{"formula": "P6₃mc phase of ZnO with 1.39% of its oxygen atoms replaced by sulfur (5.9×10²⁰ cm⁻³)", "case": "neutral dopants in a periodic supercell, lattice constants fixed at the undoped r2SCAN values, 3m site symmetry", "xc": "r2SCAN", "remark": "not checked against measurements", "mean radius R1 of the first coordination shell of S [Å]": 2.241, "shortest bond length around S [Å]": 2.237, "longest bond length around S [Å]": 2.253, "distance of S from the ideal lattice position [Å]": 0.02, "mean NN distance dNN of the replaced atom (undoped host) [Å]": 1.973}